When the band of the scissor of NH2 bonded to Si (one mode per cell) at the reacting site after the step N-H* + SiH3(NiPr2) → N-SiH3* + HNiPr2 on β-Si3N4(0001) surface terminated with 6.0 NH2 and 6.0 NH per nm² (1.5 nm² surface cell) is calculated with r2SCAN+rVV10 (remark: not checked against measurements; the product may have lower forms), the surface-normal component of the infrared intensity per cell is 28 km/mol.
When N on O's site in amorphous InGaZnO4 (cooled at 3 K/ps) (charge +1, as N bonded to an O, with O bonded to Ga at 1.90 Å, Ga at 2.07 Å, and N bonded to In at 2.04 Å, In at 2.08 Å) is calculated with r²SCAN (remark: a learned potential made the glass), the length of the O–N bond is 1.517 Å, the highest harmonic LVM wavenumber of the defect in a rigid host is 794 cm^-1, the Bader charge q_Bader of that O is -0.93 e and the Bader charge q_Bader of that N is -0.87 e.
When Ir(acac)2(ad) → Ir(acac)(ad) + acac(ad) on the (111) face of iridium (acac: acetylacetonate) is calculated with rev-vdW-DF2 (remark: the barrier may be too low, as DFT didn't follow the whole path; DFT didn't follow the whole path; the saddle is mainly another motion than the bond's breaking), the d(Ir–O) at the transition state for the bond being cleaved is 2.88 Å, the rigid-slab imaginary frequency at the first-order saddle point, given as a positive number is 76 cm^-1, the transition-state net Bader charge of the adsorbate is -0.14 e and the ZPE difference between transition state and initial state is -0.09 eV.
When vacancy-compensated Sr-doped Pca2₁ ZrO2, Sr on 6.25% of cation sites and vacancies on 3.12% of O sites (stress-free, one Zr30Sr2O62 SQS, homogeneous ferroelectric reversal along the tetragonal-mediated path) is calculated with HSE06 on r2SCAN+rVV10 geometries (remark: not checked against measurements; the tetragonal structure is distorted; the reversed state isn't stable), the kinetic barrier to reach the tetragonal polymorph is 22.7 meV per formula unit.
When tricarbonyl(2,3-dimethylbutadiene)ruthenium adsorbed on bare Mo(110) surface (surface cell area 1.12 nm²) is calculated with r2SCAN+rVV10, the change in surface dipole moment per simulation cell upon adsorption (positive when its positive end faces outward) is 0.44 e Å, the ΔΦ is -0.76 eV, the ΔE_ZPE of adsorption is -0.08 eV and the entropy of adsorption in the harmonic approximation at 250 °C and 1 bar is -260 J/(mol K).
We ran PBEsol (partly with r2SCAN force constants) + T-matrix and Boltzmann transport on the Ca_In defect in c-In2O3 (In(C2) site, q = -1, without phonon-carrier scattering, n_def = 1e20 cm⁻³, T = 300 K, RTA) (remark: the same calculation in r2SCAN missed its lab check on dopants that give free carriers; the defect's scattering is probably a little low) and found that its frequency up to which the spectral thermal conductivity integrates to 50% of κ_lat is 1.5 THz and its phonon mean free path at 50% cumulative thermal conductivity is 120 nm.
When tetrakis(tert-butoxo)hafnium adsorbed on a full inhibitor layer of trimethoxy(propyl)silane (bound by Si(nPr)(OMe)3 → SiC6H15O3* + ½ H2; 1.9 per nm²) on bare Ru(0001) surface (surface cell area 1.57 nm²) is calculated with transition-state theory on rev-vdW-DF2//r2SCAN+rVV10 (remark: not checked against measurements; with estimated vibrations), the log10 k_des (k_des in s⁻¹) for desorption of the intact molecule at 150 °C is 12.3.
When gas-phase SiH3⁺ formation via e⁻ + SnH3(SiH3) → SnH3 + SiH3⁺ + 2e⁻ is calculated with B2GP-PLYP-D3(BJ)//ωB97X-D3(BJ) (remark: not checked against measurements), the minimum energy thermochemically required for the reaction at 0 K is 10.87 eV.
We ran rev-vdW-DF2//r2SCAN+rVV10 on the reaction HfCp(NMe2)3 → C11H22HfN3* + H* (by C-H scission; HfCp(NMe2)3 = (cyclopentadienyl)tris(dimethylamido)hafnium) at a full inhibitor layer of 1,2,4-triazole (bound by triazole → C2H2N3* + ½ H2; 5.4 per nm²) on bare Cu(111) surface (surface cell area 1.48 nm²) (remark: not checked against measurements; the inhibitors move aside, over an unknown barrier) and found that its energy change of reaction from isolated reactants to adsorbed products is -1.28 eV.
When Ti-doped wurtzite ZnO with Ti on 2.08% of cation sites and charge-compensating vacancies on 2.08% of cation sites (stress-free, one Zn46TiO48 SQS, most favourable unconstrained ferroelectric reversal path identified in a cell of 48 f.u.) is calculated with r2SCAN+rVV10 (remark: not checked against measurements), the activation barrier for ferroelectric switching is 57.5 meV per formula unit.
We ran scalar-relativistic CCSD(T) on a two-atom system of uncharged As and Br in free space (lowest state found, referenced to the free atoms) (remark: not checked against measurements) and found that its interatomic potential at 2 Å is -1.583 eV and its interatomic potential at 2.2 Å is -2.450 eV.
When the dissociation of SiClF2* into SiClF* and F* on Si-terminated hexagonal MoSi2(10-11) is calculated with RPBE//rev-vdW-DF2 (remark: not checked against measurements), the reaction energy at infinite separation of the adsorbed species is -0.17 eV.
We ran ωB97M-V/C-PCM//B3LYP-D4 on the aqueous reaction H3PO4 + Zn(OH)(OSn(OH)3)(H2O)2 → Zn(OH)(OP(O)(OH)2)(H2O)2 + Sn(OH)4 (pure water as a continuum only, non-dissociated solutes at 1 mol/L) (remark: checked against only a few measurements) and found that its Gibbs free energy of reaction at 25 °C is -48.3 kJ mol⁻¹.
When the reaction O-SiMe2(NMe2)* + NH2 → O-SiMe2(NMeCH2)* + NH3 (hydrogen abstraction by a radical; following O-H* + SiMe2(NMe2)2 → O-SiMe2(NMe2)* + HNMe2; the grafted Si is bonded to one O of the surface) on α-cristobalite SiO2(101) with 4.9 single silanols per nm² (1.63 nm² cell) is calculated with r2SCAN+rVV10, the d(N–H) at the TS (bond formed) is 1.44 Å, the transition-state interatomic distance of the C–H bond broken in the reaction is 1.23 Å and the lower bound on the imaginary vibrational wavenumber of the transition state is 733 cm^-1.
When polar orthorhombic (Pca2_1) ZrO2, Gd on 6.25% of cation sites, Ga on 6.25% of cation sites, compensating O vacancies on 3.12% of O sites (σ = 0, Zr28Gd2Ga2O62 SQS (one configuration), monodomain, direction 1 = longest axis, direction 3 = +P defined from the fluorite structure) is calculated with HSE (remark: not checked against measurements), the elastic stiffness coefficient c11 (Voigt notation) is 265 GPa, the elastic stiffness coefficient c22 (Voigt notation) is 335 GPa, the elastic stiffness coefficient c33 (Voigt notation) is 372 GPa, the elastic stiffness coefficient c23 (Voigt notation) is 131 GPa, the elastic stiffness coefficient c13 (Voigt notation) is 79 GPa and the elastic stiffness coefficient c12 (Voigt notation) is 121 GPa.
We ran ωB97X-D3(BJ) on gaseous IrOBr3 (name: tribromooxoiridium) and found that its zero-point energy EZP is 0.159 eV, its smallest harmonic wavenumber is 54 cm^-1 and its highest harmonic frequency ω_max is 1036 cm^-1.
We ran ωB97M-V/SMD//B3LYP-D4 on the bond-cleaving attack of HF, accompanied by AcOH, on the Si–N bond of the Si3N4 cluster model Si(NH2)2(OH)-NHSiH3 in water (with 3 extra water molecules treated explicitly, 1 mol L⁻¹ preassembled etchant, via an associative pathway) (remark: this method missed its lab check) and found that its electronic energy ΔE of the prereaction complex referenced to the free reactants is -81.8 kJ mol⁻¹, its ΔE‡_el (separated reactants → TS1, Si-F bond formation) is -68.9 kJ mol⁻¹, its electronic energy of formation of the first intermediate (adduct) from the isolated reactants is -128.2 kJ mol⁻¹, its Eel(TS2, H transfer) − Eel(separated reactants) is -126.2 kJ mol⁻¹, its electronic energy ΔE of intermediate 2 (adduct) referenced to the free reactants is -150.3 kJ mol⁻¹ and its electronic energy at the third saddle point (forming Si···O bond) with the separated reactants taken as zero is -113.9 kJ mol⁻¹.
When the H_i-N_O associate in corundum (Al2O3) (charge +1, spin 1/2, about C1 symmetry, nucleus: Al with 5 O at 1.78 to 1.99 Å and 1 N at 2.22 Å, 2.22 Å from the atom with the most spin) is calculated with HSE (remark: the isotropic part lacks core polarization), the smallest-magnitude principal value of the ²⁷Al hyperfine tensor is -12.4 MHz, the principal ²⁷Al hyperfine coupling of second-largest magnitude is -19.8 MHz and the principal ²⁷Al hyperfine coupling of largest magnitude is -20.1 MHz.
When the Va_Sr defect in antiferrodistortive SrTiO3 (charge -1, spin 1/2, about C1 symmetry, nucleus: O with 2 Ti at 1.88 to 2.07 Å and 2 Sr at 2.65 to 2.71 Å, 2.74 Å from the atom with the most spin, mean of 2 alike) is calculated with HSE (remark: this charge is never the stable one; some of the distortion may be the host's own), the isotropic ¹⁷O hyperfine constant A_iso is -4.08 MHz, the ¹⁷O anisotropic HFCC A_aniso (A∥ = A_iso + 2A_aniso) is -5.03 MHz, the Voronoi spin population of the atom is 0.028 electrons, the s-projected spin magnetization within the atom's PAW sphere is 0.001 electrons and the l = 1 component of the spin population in the atom's PAW sphere is 0.026 electrons.
We ran r2SCAN with spin–orbit coupling on tetragonal Ca1 Ge2 Ru2 (No. 139) (r2SCAN lattice parameters and atomic positions) and found that its ballistic-limit conductance per cross-sectional area, current crossing the (001) plane is 0.185 ×10¹⁵ S/m², its ballistic-limit conductance per cross-sectional area, current crossing the (100) plane is 0.351 ×10¹⁵ S/m², its ballistic-limit conductance per cross-sectional area, current crossing the (110) plane is 0.341 ×10¹⁵ S/m², its ballistic-limit conductance per cross-sectional area, current crossing the (101) plane is 0.342 ×10¹⁵ S/m² and its ballistic-limit conductance per cross-sectional area, current crossing the (111) plane is 0.339 ×10¹⁵ S/m².
We ran optB88-vdW//rev-vdW-DF2 on the dissociation of adsorbed BBB into adsorbed B2 and B on the Ni/Si-terminated NiSi(111) surface (remark: the same calculation in rev-vdW-DF2 missed its lab check; the surface itself rearranges; the saddle has no imaginary mode on a rigid slab; the barrier may be too low, as DFT didn't follow the whole path) and found that its Ea from the adsorbed reactant is 0.82 eV.
When the B_i defect in Si is calculated with r²SCAN (remark: the guest may have taken a host atom's site), the nearest-neighbour B–Si distance, charge state +1 is 2.05 Å.
When a free-standing (001) film of 6 cation layers cut from polar orthorhombic (Pca21) Hf0.5Zr0.5O2 (polar axis c, Hf and Zr in alternate planes, 1×2 cell, with 2 × (OH⁻ added on the positive face and H⁺ added on the negative face), doped with 2 Gd for Hf and 1 O vacancy per 53 Å² cell, dopants in the outermost cation layer at the polarization's positive face) is calculated with r2SCAN+rVV10 (remark: this method missed its lab check; includes a lasting rearrangement of the host; the doped film is only metastable with the dopants in the middle), the energy change on dopant segregation from the film center (negative if energetically preferred) is -0.534 eV per Gd.
When Ga on N's site in wurtzite GaN (P63mc) (net spin 1 μB at charge +3 and 2 μB at charge +2, in a metastable form at charge +2) is calculated with HSE (remark: one charge is never the lowest (negative U); one vibration describes it poorly; such values missed their lab check), the mean number of phonons emitted (Huang–Rhys factor) on relaxing in charge state +3 from the charge +2 geometry is 35, the ħΩ (charge +3, +3/+2 configuration coordinate) is 21 meV, the mean number of phonons emitted (Huang–Rhys factor) on relaxing in charge state +2 from the charge +3 geometry is 86, the ħΩ (charge +2, +3/+2 configuration coordinate) is 15 meV and the full width at half maximum of the emission band at 0 K for electron capture at charge +3 is 0.35 eV.
When interstitial O near the a-Al2O3/a-InGaZn4O7 interface (7.0 Å into the amorphous InGaZn4O7 from interface 2, bonded to 1 In + 3 Zn at charge +2, bonded to 1 Ga + 2 In + 1 Zn at charge -2) is calculated with HISS (remark: one site in one model; shallow levels aren't counted; the defect moves or rebonds away from this site), the preferred charge state for a Fermi level at the valence band top of amorphous InGaZn4O7 is 2 e and the q(EF = E_CBM), a-InGaZn4O7 is -2 e.
When an H atom (of a hydroxyl; nearest O at 1.001 and 1.59 Å; its O has Ga at 1.86 Å (which has 4 O), Zn at 1.93 Å (4 O)) at interstitial H (charge +1; as a hydroxyl; nearest metals Zn at 2.3 Å, Ga at 2.4 Å, Zn at 2.6 Å, Zn at 2.8 Å and Ga at 3.1 Å) in amorphous Ga-Zn mixed oxide with a molar Ga-to-Zn ratio of 2:1 is calculated with HSE06 on r2SCAN geometries (remark: such values missed their lab check, which had only other elements; a learned potential made the glass), the ²H quadrupole coupling constant C_Q is 0.185 MHz and the asymmetry parameter η of the electric field gradient tensor is 0.13.
When a free-standing (100) film of 10 cation layers cut from rutile (P42/mnm) TiO2 (bare) is calculated with r2SCAN+rVV10 (remark: not checked against measurements; the k-mesh can miss a band edge), the ionisation potential referenced to the higher of the two faces' vacuum levels is 7.81 eV, the lower of the two faces' vacuum levels minus the valence band edge energy is 7.79 eV, the electron affinity (EA) at the higher-vacuum-level face is 5.46 eV, the electron affinity (E_vac − EC), lower-E_vac surface is 5.43 eV and the calculated Eg (counting any surface states) is 2.35 eV.
When an O vacancy near the interface of SiO2 on the polar faces of 4H-SiC (4.0 Å into the amorphous SiO2 from interface 1, the Si face, (0001), of 4H-SiC against SiO2, at a site bonded to 2 Si) is calculated with HSE (remark: one site in one model), the net spin magnetic moment in charge state 0 is 0.00 Bohr magnetons and the minimum Si–Si distance across the vacancy (q = 0) is 2.50 Å.
We ran PBE0-D3(BJ)//ωB97X-D3(BJ) on the gas-phase DEA reaction SnBr2I + e⁻ → SnBr2 + I⁻ (remark: not checked against measurements) and found that its minimum energy thermochemically required for the reaction at 0 K is -1.97 eV.
When the N_i defect in monoclinic HfO2 (M_tot = 0 μ_B at q = -1, M_tot = 1 μ_B at q = -2) is calculated with DD-r2SCAN (remark: a lower electronic state was found; one charge is never the lowest (negative U); such values missed their lab check), the vertical electron photoionization energy of the defect in charge state -2 is 4.90 eV.
We ran B2GP-PLYP-D3(BJ)//ωB97X-D3(BJ) on the COF2⁺ + H + 2e⁻ channel in electron ionization of gaseous CHF2O (parent molecule: difluoromethoxy radical) (remark: not checked against measurements) and found that its minimum energy thermochemically required for the reaction at 0 K is 13.03 eV.
When a wurtzite AlN(0001) capacitor with Zr(0001) electrodes under short-circuit boundary conditions (8 cation planes thick, hcp Zr strained to fit the film, single domain) is calculated with RPBE on r2SCAN+rVV10 geometries (remark: the same calculation in r2SCAN+rVV10 missed its lab check; an electrode reconstructed; an interface reacted; includes any change in the interface's bonding), the Φn(P away from electrode) − Φn(P toward electrode) is -0.46 eV.